r²SCAN+rVV10 gives Co₂Si(001) deposited on BaAgSb(10-10) (remark: this method failed a lab check: work of separation) a separation work of 1.44 J/m^2.

r²SCAN+rVV10 with HSE06 band edges predicts that Fm-3m TiN(100) on Pnma GdGaO3(100) (remark: this method failed a lab check: a barrier's change between two metals on one substrate; 4f levels left out) has a Schottky barrier height for electrons of 1.41 eV and a Schottky barrier height for holes of 4.41 eV.

r²SCAN+rVV10 predicts that TiC(100) deposited on Cu(111) has a separation work of 2.46 J/m^2, a shortest interatomic distance across the interface of 2.13 Å and a work function of TiC minus that of Cu of -0.339 eV.

r²SCAN+rVV10 with HSE06 band edges gives TiN(100) on top of RuSi(100) (remark: this method failed a lab check: a barrier's change between two metals on one substrate) a Schottky barrier height for electrons of 0.428 eV and a Schottky barrier height for holes of 0.268 eV.

r²SCAN+rVV10 with HSE06 band edges predicts that I41/a CaWO4(001) on I-4 Cu2ZnSnS4(001), fit 2 has a valence-band offset (CaWO₄ minus Cu₂ZnSnS₄) of -3.58 eV and a conduction-band offset (CaWO₄ minus Cu₂ZnSnS₄) of 0.671 eV.

r²SCAN+rVV10 gives CaO(100) deposited on BeS(100) a separation work of 1.76 J/m^2, a shortest interatomic distance across the interface of 1.55 Å and an interface dipole of -2.86 eV.

r²SCAN+rVV10 with HSE06 band edges predicts that Fm-3m Na2Te(111) on R-3m Al4C3(0001) has a valence-band offset (Na₂Te minus Al₄C₃) of -0.151 eV and a conduction-band offset (Na₂Te minus Al₄C₃) of 0.426 eV.

r²SCAN+rVV10 predicts that MgO(100) deposited on tetragonal GeO₂(100) has a separation work of 0.840 J/m^2, a shortest interatomic distance across the interface of 1.97 Å and an interface dipole of -3.08 eV.

r²SCAN+rVV10 predicts that TaB(010) deposited on BaSnF₆(10-10) has a shortest interatomic distance across the interface of 1.93 Å and an interface dipole of 0.465 eV.

r²SCAN+rVV10 gives MgO₂H₂(0001) deposited on hexagonal MoS₂(0001) a separation work of 0.310 J/m^2, a shortest interatomic distance across the interface of 2.79 Å and an interface dipole of -0.423 eV.

r²SCAN predicts that Zr₆N in P-31m has an enthalpy of formation of -0.57 eV atom⁻¹.

r²SCAN predicts that a Sb₃Pd gate on a-HfO₂ (remark: a learned potential made the glass; this method failed a lab check: effective work function on HfO₂) has a WF_eff of 4.72 eV.

r²SCAN+rVV10 gives TiB₂(10-12) deposited on Cu₂ZnGeTe₄(001) (remark: this method failed a lab check: work of separation) a separation work of 2.63 J/m^2.

r²SCAN+rVV10 predicts that CuAl₂(101) deposited on NdTe(100) has a separation work of 1.27 J/m^2, a shortest interatomic distance across the interface of 2.86 Å and a work function of CuAl₂ minus that of NdTe of 1.59 eV.

r²SCAN+rVV10 predicts that NbTe₄(111) deposited on LaZn₅(0001) has a separation work of 1.51 J/m^2, a shortest interatomic distance across the interface of 2.67 Å and a work function of NbTe₄ minus that of LaZn₅ of 0.711 eV.

r²SCAN+rVV10 with HSE06 band edges predicts that W₂C(101) on top of SrV₂O₆(100) (remark: this method failed a lab check: a barrier's change between two metals on one substrate) has a Schottky barrier height for electrons of 0.498 eV and a Schottky barrier height for holes of 3.71 eV.